DFT results

1. rhombohedral Li₂TaNbO₆ (R3̄), uniaxial strain ε = +1.5% along [112̄0]: PET-MAD-S 1.6 (machine-learned potential) ΔE vs. the undeformed cell 1.558 meV per atom, axial stress under uniaxial loading (tensile positive) 3.175 GPa
2. double perovskite strontium zinc tungstate (P2₁/c), (001) biaxial strain, ε = +0.75%: DFT (PBE) ΔE vs. the undeformed cell 0.669 meV per atom, average in-plane stress (σ_xx + σ_yy)/2 (tensile > 0) 1.202 GPa
3. Pb2SnNb3O9 (P-3m1), +1.6% biaxial strain in the (0001) plane: PET-OMAD-S (machine-learned potential) ΔE vs. the undeformed cell 3.248 meV per atom, average in-plane stress (σ_xx + σ_yy)/2 (tensile > 0) 2.487 GPa
4. Ba2TiPbO6 (Amm2), +3% biaxial strain in the (001) plane: SevenNet-0 (machine-learned potential) ΔE vs. the undeformed cell 17.02 meV per atom, average in-plane stress (σ_xx + σ_yy)/2 (tensile > 0) 5.631 GPa